Simulation summary

RuAl2 (P4/mmm), neutral vacancy on the Al sublattice (V(Al)), 24-atom cell, Ru-rich | SevenNet-0 (machine-learned potential) | defect formation energy 1.53 eV
ThSc3As4 (Pm-3m), neutral vacancy on the Sc sublattice (V(Sc)), 32-atom cell, from the pure elements | DFT (r2SCAN) | defect formation energy 3.94 eV
Sr2PtAgAs2 (P-6m2), neutral vacancy on the Pt sublattice (V(Pt)), 24-atom cell, from the pure elements | SevenNet-0 (machine-learned potential) | defect formation energy 1.07 eV
ScAlN2 (R-3m), neutral Sc vacancy, under +2% of biaxial strain in the (0001) plane ({111} on the underlying cubic axes), 32-atom cell, from the pure elements | MACE-MPA-0+D3(BJ) (machine-learned potential) | defect formation energy 8.18 eV
In (indium metal) (R-3m), neutral interstitial H atom (H(i)), 27-atom cell, from the pure elements | DFT (r2SCAN) | defect formation energy 0.87 eV
marcasite-type ruthenium diantimonide, neutral interstitial H atom (H(i)), 24-atom cell, Ru-rich | DFT (PBE) | defect formation energy 0.47 eV
HfTaSi2 (P4/mmm), neutral vacancy on the Si sublattice (V(Si)) (next to 4 Hf and 2 Ta), 32-atom cell, from the pure elements | MACE-MPA-0 (machine-learned potential) | defect formation energy 1.47 eV
ordered Ge0.5Si2.5N4 (Pm), neutral Ge-on-Si antisite (Ge(Si)) (site 2 of 5), 28-atom cell, from the pure elements | DFT (PBEsol) | defect formation energy 2.61 eV
GeSi3 (Pmma), neutral Ge vacancy, 32-atom cell, Si-rich | DFT (PBEsol) | defect formation energy 3.38 eV
SbSBr (antimony sulfide bromide) (Pnma), neutral S-on-Br antisite (S(Br)), 24-atom cell, from the pure elements | PBE+D3(BJ) | defect formation energy 1.89 eV
ordered W0.75Mo0.25Se2 (P-6m2), neutral vacancy on the Se sublattice (V(Se)) (site 3 of 4), 36-atom cell, from the pure elements | rev-vdW-DF2 | defect formation energy 3.06 eV
ThRu2Ge2 (I4/mmm), neutral Ru-on-Th antisite, 25-atom cell, from the pure elements | rVV10 (remark: doubtful: it includes the strain energy of another functional's geometry) | defect formation energy 4.64 eV
Ag3As (P63cm), neutral Ag vacancy (site 3 of 4), 24-atom cell, Ag-rich | DFT-LDA (remark: doubtful: it includes the strain energy of another functional's geometry) | defect formation energy 0.32 eV
ordered Pt5Ga0.5Al0.5P (Pmmm), neutral vacancy on the Pt sublattice (V(Pt)) (site 2 of 4), 28-atom cell, from the pure elements | DFT (PBEsol) | defect formation energy 1.23 eV
ZnSnO3 (zinc tin trioxide) (R32), neutral vacancy on the Sn sublattice (V(Sn)), 40-atom cell, from the pure elements | TPSS (remark: doubtful: it includes the strain energy of another functional's geometry) | defect formation energy 10.18 eV
TaNb3AsP3 (Pmm2), neutral Nb vacancy (next to 4 As and 2 P), 32-atom cell, from the pure elements | SevenNet-l3i5 (machine-learned potential) | defect formation energy 2.15 eV
HfTa2C3 (I4/mmm), neutral Hf-on-Ta antisite (Hf(Ta)), 30-atom cell, from the pure elements | DFT (PBEsol) | defect formation energy -0.88 eV
HfTaAlC (P-3m1), neutral Ta-on-Al antisite (Ta(Al)), 32-atom cell, from the pure elements | PET-OMAD-S (machine-learned potential) | defect formation energy 1.38 eV
TiSnS3Se (P3m1), neutral Se-on-Ti antisite (Se(Ti)), 24-atom cell, from the pure elements | DFT-LDA (remark: doubtful: it includes the strain energy of another functional's geometry) | defect formation energy 4.25 eV
Co4NiAl5 (P4/m), neutral vacancy on the Al sublattice (V(Al)) (8-fold site), 30-atom cell, from the pure elements | DFT (PBE) | defect formation energy 3.02 eV
TiW2CN2 (P-6m2), neutral N-on-C antisite (N(C)), 24-atom cell, from the pure elements | DFT (PBE) (remark: doubtful: it includes the strain energy of another functional's geometry) | defect formation energy -0.10 eV
Mo3SnS8 (P-6m2), neutral vacancy on the Mo sublattice (V(Mo)) (site 2 of 2), 36-atom cell, from the pure elements | r²SCAN+D3(BJ) | defect formation energy 6.11 eV
ordered Mg0.5Cd0.5Te (P3m1), neutral vacancy on the Te sublattice (V(Te)) (next to 3 Cd and 1 Mg), 36-atom cell, from the pure elements | PET-OMat-S (machine-learned potential) | defect formation energy 2.66 eV
ordered AlSb0.5P0.5 (P-4m2), neutral Al-on-Sb antisite (Al(Sb)), 32-atom cell, from the pure elements | MACE-MPA-0 (machine-learned potential) | defect formation energy 1.44 eV
L10 PdPt (P4/mmm), neutral vacancy on the Pt sublattice (V(Pt)), 32-atom cell, Pd-rich | DFT (PBE) | defect formation energy 1.22 eV
WRuIr2O8 (Cmmm), neutral vacancy on the Ir sublattice (V(Ir)), 24-atom cell, from the pure elements | DFT (PBE) | defect formation energy 0.53 eV
HfNb2CN2 (P-3m1), neutral Nb-on-Hf antisite (Nb(Hf)), 24-atom cell, from the pure elements | DFT (PBEsol) | defect formation energy 1.54 eV
Sc3Al2N5 (C2/m), neutral Al-on-Sc antisite (site 1 of 2), 30-atom cell, from the pure elements | DFT (PBEsol) | defect formation energy 1.56 eV
Hf4Nb2C3N3 (Pm), neutral vacancy on the Nb sublattice (V(Nb)) (next to 4 C and 2 N), 24-atom cell, from the pure elements | SevenNet-l3i5 (machine-learned potential) | defect formation energy 3.99 eV
ordered Ge1.5Si1.5N4 (Cc), neutral vacancy on the N sublattice (V(N)) (site 4 of 8), 28-atom cell, from the pure elements | MS2 (remark: doubtful: it includes the strain energy of another functional's geometry) | defect formation energy 4.30 eV
W2MoSi6 (Fmmm), neutral Si vacancy (next to 3 Mo, 5 Si and 2 W), 27-atom cell, from the pure elements | DFT-LDA (remark: doubtful: it includes the strain energy of another functional's geometry) | defect formation energy 3.23 eV
MgZn4SSe4 (R3m), neutral Se vacancy (site 3 of 4), 30-atom cell, from the pure elements | SevenNet-0+D3(BJ) (machine-learned potential) | defect formation energy 3.71 eV